Zn4Te3Se [R3m] by HISS → theoretical electronic band gap at the HISS level 1.94 eV, theoretical Eg^dir − Eg (HISS) 0.00 eV
Al2CuSe4 [I-4] by r2SCAN+rVV10 → density ρ 4.44 g/cc, E_hull (compound itself excluded from the hull) 55 meV atom⁻¹, cohesive energy Ec 3.93 eV per atom, N(EF) 0.64 per eV per atom
Ir2Zr4N [Fd-3m] by DFT (r2SCAN) → net magnetization 0.0 μB per atom
Ti2MnMgO6 [R3] by hybrid DFT (HSE06) → phonon mean free path at 50% cumulative lattice thermal conductivity at 300 K (BTE, HSE06) 48.7 nm, fraction of the scattering of heat-carrying phonons arising from four-phonon (4ph) processes in an HSE06 Boltzmann transport calculation at 300 K 5.1 %
Tl2GeS3 [P-1] by strained cells' stresses (r2SCAN+rVV10) → longitudinal modulus used as AMSET input 34 GPa
Y4As3 [R-3m] by r2SCAN+rVV10 → shear modulus G 38 GPa, Young's modulus 96 GPa
Ca2Pd2In [C2/c] by DFT (r2SCAN) → mean atomic volume 23 Å^3/atom
Al2Cu5Pd [P-4m2] by DFT (r2SCAN) → spectral width of the hyperbolic region 0.00 eV, CIELAB chroma C*ab 29, CIE L* 84.9, a* (+ red, − green) 8, CIELAB b* 28, minimum plasma frequency over polarization directions 8.02 eV